- Sn-doped Σ5 (210)[001] symmetric tilt grain boundary in fcc Rh, dopant on Rh site, 1.24 dopant atoms/nm²: r2SCAN shortest Sn-Rh distance 2.82 Å, Bader charge of the Sn solute 0.78 e, expansion normal to the boundary, relative to the clean one 0.05 Å